Ba4Sb2O in I4mm / at 0 K, r²SCAN / max. clamped EO coefficient rij: 5.45 pm/V / maximum clamped electro-optic figure of merit n³r: 114.1 pm/V / clamped n³r/ε in the optimal direction (ε parallel to the applied field): 6.21 pm/V
lithium digermanate in C2/m / r²SCAN / cell volume per atom: 9.5 Å³ per atom
Cs2TeBr6 in P-3m1 / r²SCAN / ΔEf: -1.22 eV atom⁻¹
Tl2HgI4 in I-42m / r²SCAN / magnetization M: 0.00 Bohr magnetons per atom
Ba2AgAuPb6 in Amm2 / r²SCAN / lowest optic-mode frequency ω_opt,min: 23 cm^-1 / maximum phonon frequency ω_max at the Gamma point (no NAC): 132 cm^-1 / Ba vibrational wavenumber (in phase with its own images): 56 cm^-1
LuMgCo2B8 in Amm2 / PET-OMat, quasi-harmonic to first order, on a structure that the potential relaxed and DFT didn't / αL (directional avg., 300 K, ML potential): 7.8 ppm/K / mean αL (ML potential, 300–1000 K): 9.9 ppm/K / MLIP-predicted mode-averaged Gruneisen parameter at T = 300 K: 1.49 / thermal pressure coefficient at 300 K from a machine-learning potential: 4.54 MPa/K / linear thermal expansion coefficient along the a axis at 300 K from a machine-learning potential: 10.6 ppm/K / linear thermal expansivity parallel to b at T = 300 K (machine-learned force field): 7.2 ppm/K
Rh3In2S2 in R-3m / r²SCAN / intraband plasma energy at the r2SCAN level: 3.05 eV / electrical resistivity of a square nanowire 8 nm wide at 300 K (r2SCAN): 73.6 uOhm cm / Ziman resistivity ρe-ph at T = 77 K (r²SCAN): 10.08 uOhm cm / phonon-limited (1/ρ)(dρ/dT) at T = 300 K from r2SCAN: 0.36 % per K / τ_Drude (300 K, r2SCAN): 9.0 fs / ratio of the largest to the smallest principal resistivity calculated with r2SCAN: 1.12
SrGaAl in Pnma / r²SCAN / ρ_calc: 4.26 g/cm³ / E_hull (compound itself excluded from the hull): 17 meV/atom / cohesive energy: 3.18 eV atom⁻¹ / N(EF): 0.13 per eV per atom
GaAcO3 in R-3c / r²SCAN / cell volume per atom: 12.3 Å³ per atom
TaPt in P4/mmm / GGA-PBEsol / ρ_calc: 19.66 g/cm³ / N(EF): 0.55 per eV per atom
AlNbO4 in I41md / r²SCAN / computed smallest direct gap: 2.60 eV
Li2CuFeF6 in P1 / r²SCAN+U / ρ_calc: 3.90 g/cm³
AlSiTe3 in P-31m, temperature: 300 / self-consistent phonons (a learned potential corrected by r²SCAN+rVV10, on DFT's structure as the potential relaxed it when warm) / lowest static phonon frequency in the supercell at 300 K (SCPH, r2SCAN-corrected potential): 15 cm^-1 / SCPH static frequency of the lowest cell-doubling phonon at 300 K with an r2SCAN-corrected MLIP: 15 cm^-1 / static frequency of the lowest Γ-point optical phonon at 300 K from SCPH with an r2SCAN-corrected potential: 66 cm^-1 / anharmonicity measure σ at 300 K from SCPH with an r2SCAN+rVV10-corrected potential: 0.22 / equilibrium volume at 300 K (SCPH, r2SCAN-corrected MLIP): 29.50 Å³ per atom / SCPH phonon free energy at 300 K using a machine-learned potential corrected to r2SCAN: -29.1 meV/atom
SrGeTeO6 in P312, temperature: 300 / Boltzmann equation in PET-MAD (on a structure that the potential relaxed and DFT didn't) / phonon mean free path at which the normalized cumulative κL reaches 0.5 (BTE with an MLFF, T = 300 K): 31.9 nm
sodium bismuth disulfide in C2/c / r²SCAN / ρ_calc: 5.09 g/cm³ / cohesive energy: 3.18 eV atom⁻¹
K2(ClF4)(HF2) in C2/m / HSE (remark: without LO-TO splitting) / highest optical phonon frequency at Γ: 1371 cm^-1
KBaP in P-62m / r²SCAN / magnetization M: 0.00 Bohr magnetons per atom
LiNbO3-type MgTiO3 in R3c / HSE / electronic part of the relative permittivity (εel): 4.34 / lowest optical phonon frequency at Γ: 246 cm^-1 / frequency of the highest optical mode at the Γ point (LO–TO splitting included): 851 cm^-1
LiScPdSn in F-43m / r²SCAN+rVV10 / ΔEf: -0.84 eV atom⁻¹
K2TaSbO6 in P23 / r²SCAN / ρ_calc: 5.26 g/cm³ / E_hull (compound itself excluded from the hull): 33 meV/atom / cohesive energy: 5.25 eV atom⁻¹
CaAuZn in Pnma / r²SCAN, from the optical spectrum / ħω_p (Drude): 5.00 eV
KNa(OCN)2 in R3m / HSE / computed smallest direct gap: 5.84 eV
NaSb3O4I2 in Amm2 / r²SCAN / cell volume per atom: 20.1 Å³ per atom
BaYbIn4 in P-6m2 / GGA-PBEsol / ρel-ph (T = 300 K, lowest-resistivity direction): 37.73 uOhm cm / maximum-to-minimum directional resistivity ratio: 2.73 / resistivity due to phonon scattering at 77 K, calculated with Ziman's formula: 10.64 uOhm cm / temperature coefficient of the phonon-limited resistivity at 300 K: 0.34 % per K